Computed values

Within DD-r2SCANH, C22H16N2 (P2_1/c, No. 14) (under 1 GPa pressure) is found to have a calculated energy gap of 3.56 eV.

Within LDA, Ni8B3C (P422, No. 89) (ε_biax = +2.4% in the (110) plane) is found to have a calculated energy gap of 0.00 eV.

Within r2SCAN+rVV10, Cu2Au6In (Immm, No. 71) is found to have a calculated energy gap of 0.00 eV.

Within LC-ωPBE, Se (C2/c, No. 15) (ε_biax = +0.5% in the (001) plane) is found to have a calculated energy gap of 6.72 eV. As measured, unstrained Se (grey selenium) has a band gap of 1.8 eV (300 K).

Within r2SCAN+D3(BJ), C4Cl3CoO4Ge (R3, No. 146) (cell parameters taken from C4Cl3CoO4Si) is found to have a calculated energy gap of 3.32 eV.

Ti5Te4 (I4/m, No. 87) (under 1 GPa pressure) was studied in r2SCAN+rVV10, where its calculated energy gap equals 0.00 eV.

SiH4 (C2/c) was studied in HSE06+D3, where its calculated energy gap equals 7.55 eV.

L12 CoPt3 (+1.5% strain applied along the [110] axis) was studied in BEEF-vdW, where its calculated energy gap equals 0.00 eV.

Within PBEsol, Ag2SiSe3 (Cc, No. 9) (under 3 GPa pressure) is found to have a calculated energy gap of 1.11 eV.

C6H8Al2O4 (P-1, No. 2) (under 4.5 GPa pressure) was studied in LC-ωPBE, where its calculated energy gap equals 8.72 eV.

Sc3WN4 (P2/c, No. 13) was studied in r2SCAN, where its calculated energy gap equals 0.00 eV.

Within HSE06, Ta5Cr4Ni (P4/mmm, No. 123) is found to have a calculated energy gap of 0.00 eV.

Within HSE06, Cs2CdAsH (P2_1/m, No. 11) is found to have a calculated energy gap of 2.08 eV.

Ga2Al2PSb3 (P1, No. 1) was studied in TASK, where its calculated energy gap equals 1.67 eV.

In7Pb5 (Pmm2, No. 25) (ε_biax = +2.25% in the (001) plane) was studied in HSE06, where its calculated energy gap equals 0.00 eV.

Within HSE06+D3, Al2Se5 (C2/m, No. 12) (under 3 GPa pressure) is found to have a calculated energy gap of 2.07 eV.

Hf2NbSe2Te4 (P3m1, No. 156) (ε_biax = +4.5% in the (0001) plane) was studied in LDA+SOC, where its calculated energy gap equals 0.00 eV.

C6Cl4S6Os2 (C2/m) (at 2 GPa) was studied in HSE06, where its calculated energy gap equals 2.49 eV.

C10H6Te2 (P-1, No. 2) was studied in HSE06+D3, where its calculated energy gap equals 2.78 eV.

Within HSE06, Ba3In2O5Se (P4/mmm, No. 123) is found to have a calculated energy gap of 1.57 eV.

Within MS-PBEl, PtNi2Ga (I-4m2, No. 119) is found to have a calculated energy gap of 0.00 eV.

Ta2Al (I4/mmm, No. 139) was studied in PBEsol, where its calculated energy gap equals 0.00 eV. Measurements on Ta2Al (P42/mnm) find a band gap of 0 eV (metallic, no gap).

Tl4MnSnF12 (R-3m) (at 2 GPa) was studied in LDA, where its calculated energy gap equals 1.98 eV.

Within r2SCAN, ZnGeO3 ilmenite is found to have a calculated energy gap of 3.11 eV.